DFT results

With HSE06 on r2SCAN geometries, we obtain for a Ga atom (bonded to 4 O; 3.35 Å from the defect) at interstitial H (charge -1; as H on metal; nearest metals Zn at 1.7 Å, In at 1.9 Å, Zn at 3.0 Å, Ga at 3.3 Å and Ga at 3.5 Å) in low-density amorphous structure of InGaZnO₄ at 5.53 grams per cubic centimetre (remark: such values missed their lab check; a learned potential made the glass; usually not the lowest form at this charge) a ⁷¹Ga C_Q of -22.9 MHz.

With DFT-r2SCAN, we obtain for Si-site Be in low quartz (silica) (net spin moment: 0 μB for charge 0, 1 μB for charge -1) (remark: the spin is unsure; this method missed its lab check) a trap level Et − Ev (0/1−) of 0.99 eV and a trap depth Ec − Et (0/1−) of 5.62 eV.

With transition-state theory on optB88-vdW//r2SCAN+rVV10, we obtain for the reaction [C2H5O]* + MoCl5 → Cl* + [C2H5O]MoCl4 at a full inhibitor layer of ethanol (bound by EtOH + OH* → C2H5O* + H2O; 5.6 per nm²) on Cu₂O(100) with 5.6 bridging OH/nm² (model of native copper oxide) (lateral cell area 1.43 nm², under 10 Pa of gas) (remark: not checked against measurements; from a constrained structure, not a true saddle; other bonds change too; the adsorbed precursor is ionized, so this holds only at about one per cell; with estimated vibrations) a common logarithm of the net per-site reaction rate in s⁻¹ at 250 °C, competition from other reactions ignored of -0.3, a common logarithm of the net per-site reaction rate in s⁻¹ at 400 °C, competition from other reactions ignored of -0.2 and a common logarithm of the net per-site reaction rate in s⁻¹ at 550 °C, competition from other reactions ignored of 0.0.

With B2GP-PLYP-D3(BJ)//ωB97X-D3(BJ), we obtain for the gas-phase dissociative ionization e⁻ + NiI(NH2) → NiI + NH2⁺ + 2 e⁻ (remark: not checked against measurements) a minimum energy thermochemically required for the reaction at 0 K of 13.41 eV.

Calculations on the reaction Si-H* + HfCpCl3 → Si-Cl* + HfH(C5H5)Cl2 (HfCpCl3 = trichloro(cyclopentadienyl)hafnium) on Si(100)-(2×1):H with one H per dimer atom (lateral cell area 1.18 nm², under 10 Pa of gas) with transition-state theory on r2SCAN+rVV10 (remark: this method missed its lab check on sticking probabilities) yield a common logarithm of the net per-site reaction rate in s⁻¹ at 150 °C, competition from other reactions ignored of -11.2, a common logarithm of the net per-site reaction rate in s⁻¹ at 250 °C, competition from other reactions ignored of -9.4, a common logarithm of the net per-site reaction rate in s⁻¹ at 350 °C, competition from other reactions ignored of -8.1 and a common logarithm of the net per-site reaction rate in s⁻¹ at 450 °C, competition from other reactions ignored of -7.2.

With r2SCAN+rVV10, we obtain for wurtzite AlN doped with 50% Er on the cation sites (σ = 0, single SQS configuration, Al₂₄Er₂₄N₄₈) a low-frequency dielectric constant for E ⊥ c, clamped cell of 10.65 and an εzz (static, z ∥ c) at constant strain of 14.88.

Calculations on a free-standing (100) film of 6 cation layers cut from antipolar orthorhombic (Pbca) HfO2 (indexed on a 10.0 × 5.2 × 5.0 Å cell, with 1 × (O added as a peroxide) on each face per 26 Å² cell) with r2SCAN+rVV10 (remark: not checked against measurements) yield a longitudinal surface stress along the 5.04 Å edge of the surface cell (negative if compressive) of 3.84 N/m, a surface stress f⊥ (perpendicular to the 5.04 Å cell edge, positive for tension) of 3.68 N/m and an absolute shear surface stress along the 5.04 Å lattice vector of 0.01 N/m.

Calculations on a Mo vacancy near the interface of h-BN on monolayer MoS2 (monolayer MoS₂ side of interface 2, 3.1 Å in, site with 6 S neighbours) with HSE06+D3(BJ) (remark: one site in one model; one charge is only metastable; the carrier is trapped on other atoms nearby; not converged with the cell's size; a broken-symmetry spin state; this method missed its lab check) yield a vertical level above valence band of monolayer MoS2 (charge +2 to +1) of -0.24 eV, a lattice relaxation energy following the vertical +2 → +1 transition of 0.08 eV, a vertical level above valence band of monolayer MoS2 (charge +1 to +2) of -0.45 eV, a lattice relaxation energy following the vertical +1 → +2 transition of 0.13 eV and a ΔQ = (Σ mi ΔR_i²)^½ between charge states +2 and +1 of 9.3 amu^½ Å.

Calculations on the reaction [C2F3O2]* + HfCp(NMe2)3 → NMe2* + [C2F3O2]Hf(C5H5)(NMe2)2* (HfCp(NMe2)3 = (cyclopentadienyl)tris(dimethylamido)hafnium) at a full inhibitor layer of CF3COOH (bound by CF3COOH → C2O2F3* + ½ H2; 6.3 per nm²), less one molecule per cell, on clean Ru(0001) (lateral cell area 1.57 nm², under 10 Pa of gas) with transition-state theory on r2SCAN+rVV10 (remark: not checked against measurements; from a constrained structure, not a true saddle; the adsorbed precursor is ionized, so this holds only at about one per cell; the final products' energy is unknown; with estimated vibrations) yield a common logarithm of the net per-site reaction rate in s⁻¹ at 150 °C, competition from other reactions ignored of -47.7, a common logarithm of the net per-site reaction rate in s⁻¹ at 250 °C, competition from other reactions ignored of -40.0 and a common logarithm of the net per-site reaction rate in s⁻¹ at 350 °C, competition from other reactions ignored of -34.6.

Calculations on NbBr₂(a) → NbBr(a) + Br(a) on the Si-terminated (10-12) face of NbSi₂ with RPBE//rev-vdW-DF2 (remark: the surface itself rearranges; the top lies below the separated reactants or products) yield an activation energy (Ea) relative to the adsorbed reactant state of -0.09 eV.

Calculations on the reaction [C4H9S]* + Zr(NMe2)4 → NMe2* + [C4H9S]Zr(NMe2)3 (Zr(NMe2)4 = tetrakis(dimethylamido)zirconium) at a full inhibitor layer of butanethiol (bound by BuSH → C4H9S* + ½ H2; 6.1 per nm²), less one molecule per cell, on clean Cu(111) (lateral cell area 1.48 nm², under 10 Pa of gas) with transition-state theory on optB88-vdW//r2SCAN+rVV10 (remark: not checked against measurements; a higher saddle may lie on the way; a surface atom is drawn up, over an unknown barrier; an inhibitor lifts off the surface, over an unknown barrier; from a constrained structure, not a true saddle; the separated products may be too high; the true top may be higher; with estimated vibrations) yield a common logarithm of the net per-site reaction rate in s⁻¹ at 150 °C, competition from other reactions ignored of -21.4, a common logarithm of the net per-site reaction rate in s⁻¹ at 250 °C, competition from other reactions ignored of -18.2 and a common logarithm of the net per-site reaction rate in s⁻¹ at 350 °C, competition from other reactions ignored of -16.0.

Calculations on the reaction [CH2O]* + Mo(NtBu)2(NMe2)2 → NMe2* + [CH2O]Mo(NtBu)2(NMe2)* (Mo(NtBu)2(NMe2)2 = bis(tert-butylimido)bis(dimethylamido)molybdenum) at a full inhibitor layer of trimethoxy(propyl)silane (bound by Si(nPr)(OMe)3 → SiC5H13O2* + CH2O* + ½ H2; 2.0 per nm²), less one molecule per cell, on clean W(110) (simulation cell cross-section 1.48 nm²) with r2SCAN+rVV10 (remark: not checked against measurements; the reference layer relaxed to a lower form) yield a ΔEr for forming the adsorbed products from the non-interacting reactants of -1.75 eV.

Calculations on Mn on Ga's site next to a vacancy of Ga in wurtzite GaN (P63mc) (net spin 4 μB at charge +1 and 5 μB at charge 0) with DD-r2SCAN (remark: the spin is unsure; from an extrapolated curve; such barriers missed their lab check, and real ones can be far lower) yield an electron capture barrier Eb (classical, CCD, initial charge state q = +1) of 0.95 eV and a classical hole capture barrier at charge 0 from the configuration coordinate diagram of 0.11 eV.

Calculations on interstitial B at the (113) twin boundary in C54 TiSi2 (one solute atom per 0.72 nm², with a the shortest axis and c the longest) with DFT-r2SCAN (remark: not checked against measurements) yield a most negative segregation energy from an interstitial site in bulk TiSi₂ (negative if segregation is favoured) of -0.74 eV.

Calculations on TaSn₂ (Fddd) (r2SCAN-relaxed structure, a < b < c) with PBEsol + Boltzmann transport with a constant mean free path (remark: the same calculation in r2SCAN missed its lab check) yield an apparent carrier density 1/(e·abs(⟨RH⟩)) at 295 K of 7.36 ×10²² cm⁻³ and a μ_Hall/ℓ (T = 295 K, MFP ℓ in nm) of 0.464 cm²/Vs.

With r2SCAN+rVV10, we obtain for the reaction Si-N + HCl → Si-Cl + H-N of one molecule with one Si-N bond in H-containing amorphous SiOCN (11 at.% H, simulated as Si₄₀O₄₀N₁₈C₁₀H₁₄) (attack at Si bearing 2 O and 2 N, one 1.72 Å bond chosen as representative, leaving N attached to 3 Si with its other bonds 122° and 127° from it) (remark: this method missed its lab check on reaction energies; the glass is a bond-switching model; the attacked bond doesn't fully break) a Gibbs free energy of reaction at 25 °C with each gas at 1 bar of 1.81 eV, a Gibbs free energy of reaction at 400 °C with each gas at 1 bar of 2.41 eV and a Gibbs free energy of reaction at 900 °C with each gas at 1 bar of 3.19 eV.

With LAK + Boltzmann transport, we obtain for Si-terminated fluorite CoSi2(111) roughened by a compact island of about half a monolayer of its own atoms (terminated with the top layer 0.77 Å above the next ((Co)) layer, surface cell area 147 Å²) (remark: the same calculation in r2SCAN missed its lab check on pure metals) a diffusivity of surface scattering, 1 - p (0 if perfectly specular) of 0.753 and a resistivity increase due to surface scattering times film thickness, per surface, for thick films of 14.35 μΩ cm nm.

With ωB97X-D3(BJ), we obtain for gaseous SbF5⁺ (doublet, cation of: antimony pentafluoride) a distance from the Sb centre to the nearest ligand F atom of 1.814 Å, a longest Sb–F distance from the central atom to a ligand of 2.610 Å, a F-Sb-F bond angle (min.) of 71 ° and a largest ∠F–Sb–F of 176 °.

Calculations on the gas-phase reaction LaCp2(SiMe3) → LaCp2 + SiMe3 with r2SCAN-D4//PBE0-D3(BJ) (remark: not checked against measurements) yield a DH_298 (bond dissociation enthalpy) of 202.9 kJ/mol.

Calculations on Mo-site Cu in MoSi₂ (molybdenum disilicide) (I4/mmm) with RPBE on r2SCAN geometries (remark: not checked against measurements; may not be converged with the cell's size) yield a solution energy of Cu relative to bulk Cu and bulk Mo of 3.09 eV.

Calculations on the transition state of the gas-phase ligand exchange Ir(acac)(CO)2 + SiH3N(CH3)2 → Ir(N(CH3)2)(CO)2 + SiH3OC(CH3)(CHC(CH3)(O)) (singlet path, step 2 of 2; acac: acetylacetonate) with ωB97X-D3(BJ) yield a modulus of the imaginary frequency ω‡ of 56 cm⁻¹ and a net Hirshfeld charge on the first reactant moiety of 0.11 e.

Calculations on a single Mo adatom on monolayer MoS2 under 1.5% of biaxial tension with r2SCAN+rVV10 (remark: the adatom is metastable, as it's lower once it enters or rearranges the surface) yield a distance to the closest S atom at the energetically most favorable site of 2.27 Å, a height above the topmost atom of the clean surface at the most stable adsorption site of 1.24 Å, a Bader partial charge at the energetically preferred site of 0.92 e and a magnitude of the adatom's Hirshfeld magnetic moment (spin only) at the lowest-energy site of 2.91 μ_B.

Calculations on an isolated neutral Pd–Bi atom pair (spin-polarized (unrestricted), lowest state found) with scalar-relativistic r2SCAN yield a Nα − Nβ at R = 0.4 Å of 1, a Nα − Nβ at R = 0.45 Å of 1, a Nα − Nβ at R = 0.5 Å of 1, a Nα − Nβ at R = 0.7 Å of 1, a Nα − Nβ at R = 0.8 Å of 1 and a Nα − Nβ at R = 0.9 Å of 1.

With LAK on r2SCAN geometries, we obtain for an In atom (neighbours O at 2.15, 2.18, 2.19, 2.23, 2.29 and 2.45 Å; nearest metal Zn at 3.09 Å; 4.93 Å from the defect) at an O vacancy (charge +1; the missing O was bonded to 3 In; nearest metals In at 1.8 Å, In at 2.0 Å, In at 2.2 Å, In at 3.6 Å and In at 3.6 Å) in amorphous indium-zinc oxide (5:1 In:Zn) (remark: a learned potential made the glass; this form is never the stable one in HSE06) a spin-up minus spin-down s-electron count in the atomic PAW sphere of 0.001 electrons, a p-projected spin density integrated over the atomic PAW sphere of 0.001 electrons and a d spin density integrated over the atom's PAW sphere of 0.001 electrons.